DFT results

## hydroxylated β-Ga2O3(010), with 5.8 terminal OH and 5.8 bridging OH per nm², C atom (in C2H3O2; bonded to 2 O and C) of the adsorbed product of the step OH* + AcOH → OAc* + H2O, coverage 0.73 per nm²
r²SCAN on r²SCAN+rVV10 geometries results
remark: the product may have lower forms; less sure, as electrons probably drifted into a level that the hole pulls down
C Bader charge (core-hole state, incl. hole charge): 0.41 e
adsorbate's uptake of Bader electrons in response to core ionisation (overstates the charge transfer): 0.21